Simulation summary

When a bct In(001)/cubic YbHg(100) stack is calculated with r²SCAN+rVV10, the work of separation is 1.82 J/m², the shortest distance across is 3.21 Å and the contact potential is 0.692 eV.
When P63/mmc InGaO3(0001) on R-3m CuAlO2(11-20), fit 2 is calculated with r²SCAN+rVV10 with HSE06 band edges, the valence offset (film less substrate) is -2.35 eV and the conduction offset (film less substrate) is -2.55 eV.
We ran HSE06+SOC on the interface of AlxGa1−xSb (x = 0.375) with GaSb (substrate: GaSb(110)) and found that its electron barrier from the first layer into the second is -0.298 eV, its hole barrier from the first layer into the second is -0.156 eV, its calculated first layer's gap is 1.05 eV and its calculated second layer's gap is 0.593 eV.
We ran r²SCAN+rVV10 on Fd-3m MgRh2O4(110) on P-62m SrAs(10-10) and found that its work of separation is 3.15 J/m², its shortest distance across is 2.30 Å and its interface dipole is 1.52 eV.
We ran r²SCAN+rVV10 on a hexagonal YSi2(11-20)/cubic Ni3Ge(100) stack, coincidence cell 2 and found that its work of separation is 4.11 J/m², its shortest distance across is 2.17 Å and its contact potential is -1.29 eV.
We ran r²SCAN+rVV10 with HSE06 band edges on Pnma MoO3(100) on Fm-3m Mg2Si(110), fit 2 and found that its valence offset (film less substrate) is -2.84 eV and its conduction offset (film less substrate) is -0.170 eV.
When a rutile-type RuO2(110)/tetragonal PdS(101) stack is calculated with r²SCAN+rVV10 (remark: this method failed a lab check: work of separation), the work of separation is 1.31 J/m².
We ran HSE on magnesium cadmium sulfide (MgCd2S3) [Cmc2_1, orthorhombic] and found that its calculated band gap is 2.94 eV.